At the PBEsol level, substitutional Ru on the Al site at the Σ5(310)[001] symmetric tilt grain boundary of CsCl-type NiAl (1.29 solute atoms per nm²) (remark: not checked against measurements) shows a segregation energy from the same sort of site in bulk NiAl (negative if bound) (most stable site) of -0.59 eV.